Simulation summary

PBE+D3 predicts that tetragonal SiU₃ has a net magnetization of 0.0 Bohr magnetons per atom.
r²SCAN0 predicts that Co₂Na₇O₆ (space group C2/c, #15) has a net magnetization of 0.1 Bohr magnetons per atom.